Simulation summary

Si⁰→Si³⁺→O jump of phosphorus in model E of the Si(110)/SiO2 interface (entry 50: Si-Si distance 2.38 Å, Si-O-Si angle 145°) / HSE06 hybrid DFT / formation energy relative to the atom in crystalline Si 2.19 eV / energy change in the hop 1.26 eV
N hopping along Si⁰-Si²⁺-O at a Si(111)/SiO2 interface, model A (entry 8: Si-Si 2.41 Å, Si-O-Si 130°) / PET-MAD (a learned potential) / formation energy relative to the atom in crystalline Si -1.59 eV / energy change in the hop 4.29 eV
As jump along Si(0)-Si(2+)-O in model A of the SiO2/Si(001) interface (entry 4, Si-Si bond length 2.37 Å, Si-O-Si bond angle 126°) at an applied strain of -3.5% / HSE06 (VASP, on relaxed structures, arrangements: 3) / formation energy relative to the atom in crystalline Si 3.53 eV / energy change in the hop 0.328 eV
Na hopping along O-Si⁴⁺-O at a Si(001)/SiO2 interface, model A (around 5: Si-O-Si 131° and 146°) / PET-MAD (a learned potential) / formation energy relative to the atom in crystalline Si -2.94 eV / migration barrier 1.67 eV
Si migration along O-Si⁴⁺-O at the Si(111)/SiO2 interface under +5.0% strain (model A, around site 4, Si-O-Si angles 124° and 127°) / PET-MAD (a learned potential) / formation energy relative to the atom in crystalline Si 3.30 eV / migration barrier 1.24 eV
boron diffusion via the O–Si⁴⁺–O path around site 4 (∠Si–O–Si = 125° and 131°) in Si(001)/SiO2 interface model B / r²SCAN (VASP, on a learned potential's structure, mesh: 2) / formation energy relative to the atom in crystalline Si 1.53 eV / energy change in the hop 2.00 eV
Sn hopping along Ge(for Si⁴⁺)-O-Sn(for Si⁴⁺) in amorphous SiO2, model A (across 18: Si-O-Si 132°) / HSE06 (VASP, on relaxed structures, arrangements: 3) / formation energy relative to the atom in crystalline Si 0.82 eV / energy change in the hop -1.03 eV
Ge diffusion step in oxygen-deficient amorphous SiO2 (one O vacancy, pathway Si3+–Si3+–O, entry 5, r(Si–Si) = 2.32 Å, θ(Si–O–Si) = 148°) / r²SCAN (VASP, relaxed, arrangements: 3) / formation energy relative to the atom in crystalline Si 3.15 eV / energy change in the hop 1.13 eV
silicon jump along the CH2-Si⁴⁺-O linkage in model A of the interface between (001) silicon and SiO2 (CH2 in place of one oxygen atom, around site 7, Si-O-Si bond angles of 131° and 134°) / PET-MAD (a learned potential) / formation energy relative to the atom in crystalline Si 4.74 eV / energy change in the hop -1.20 eV
Te hopping along As(for O)-Si⁴⁺-CH2(for O) in amorphous SiO2, model E (around 31: Si-O-Si 120° and 120°) / PET-MAD (a learned potential) / formation energy relative to the atom in crystalline Si -1.22 eV / migration barrier 2.36 eV
O migration along O–Si⁴⁺–O in amorphous SiO2 (model E, site 38, ∠Si–O–Si = 123° and 116°) / r²SCAN (CP2K, relaxed) / formation energy relative to the atom in crystalline Si 3.94 eV / energy change in the hop 0.541 eV
H hopping along O-Si⁴⁺-O at a thick rough Si(001)/SiO2 interface, model A (around 20: Si-O-Si 136° and 123°) at -1.5% strain / PET-MAD (a learned potential) / formation energy relative to the atom in crystalline Si 0.0263 eV / migration barrier 0.484 eV
C hopping along Si³⁺-O-Ge(for Si⁴⁺) at a Si(110)/SiO2 interface, model C (across 13: Si-O-Si 136°) at +3.2% strain / PET-MAD (a learned potential) / formation energy relative to the atom in crystalline Si 3.73 eV / energy change in the hop -1.20 eV
Pb hopping along Ge(for Si⁰)-Si¹⁺-O at a Si(110)/SiO2 interface, model C (entry 45: Si-Si 2.39 Å, Si-O-Si 141°) at +3.2% strain / HSE06 hybrid DFT / formation energy relative to the atom in crystalline Si 3.15 eV / energy change in the hop -1.90 eV
Si hopping along O-Pb(for Si⁴⁺)-O at a rough Si(001)/SiO2 interface (around 25: Si-O-Si 146° and 135°) / PET-MAD (a learned potential) / formation energy relative to the atom in crystalline Si -3.82 eV / energy change in the hop 3.74 eV
S hopping along Si⁴⁺-NH(for O)-Si⁴⁺ in amorphous SiO2, model A (across 31: Si-O-Si 142°) / PET-MAD (a learned potential, repeats: 2x2x1) / formation energy relative to the atom in crystalline Si 0.931 eV / energy change in the hop 0.113 eV
P hopping along Ge(for Si⁰)-Si²⁺-O at a Si(110)/SiO2 interface, model E (entry 30: Si-Si 2.35 Å, Si-O-Si 138°) / PET-MAD (a learned potential) / formation energy relative to the atom in crystalline Si 2.73 eV / energy change in the hop 0.0406 eV
Si hopping along O-Si⁴⁺-S(for O) at a Si(001)/SiO2 interface, model A (around 32: Si-O-Si 167° and 165°) at -5.0% strain / HSE06 (VASP, on a learned potential's structure) / formation energy relative to the atom in crystalline Si 4.60 eV / migration barrier 0.0309 eV
C migration along the O–Si⁴⁺–O path in a-SiO2 (model A, around site 2, Si–O–Si angles 119° and 171°) / PET-MAD (a learned potential) / formation energy relative to the atom in crystalline Si 3.88 eV / energy change in the hop 0.0231 eV
S diffusion via Ge (replacing Si⁰) → Si²⁺ → O in Si(111)/SiO2 interface model C (entry 45, d(Si–Si) = 2.42 Å, ∠Si–O–Si = 139°) / PET-MAD (a learned potential) / formation energy relative to the atom in crystalline Si -2.03 eV / energy change in the hop 2.57 eV / migration barrier 3.59 eV
S hopping along Si⁴⁺-O-S(for Si⁴⁺) in amorphous SiO2, model A (across 31: Si-O-Si 142°) / r²SCAN (VASP, relaxed) / formation energy relative to the atom in crystalline Si 1.43 eV / energy change in the hop -1.35 eV
Si migration along Si³⁺–O–C (C replacing Si⁴⁺) at the Si(110)/SiO2 interface under +4.0% strain (model D, crossing 32, ∠Si–O–Si = 178°) / PET-MAD (a learned potential) / formation energy relative to the atom in crystalline Si 2.52 eV / energy change in the hop -1.62 eV
Si migration along the O–Hf–O path (Hf substituting for Si⁴⁺) at the Si(001)/SiO2 interface (model A, around site 18, Si–O–Si angles of 144° and 154°) / PET-MAD (a learned potential) / formation energy relative to the atom in crystalline Si 3.24 eV / energy change in the hop -0.508 eV
O hopping along Ge(for Si³⁺)-S(for O)-Ge(for Si⁴⁺) at a Si(001)/SiO2 interface, model A (across 1: Si-O-Si 118°) / PET-MAD (a learned potential) / formation energy relative to the atom in crystalline Si 2.54 eV / migration barrier 0.632 eV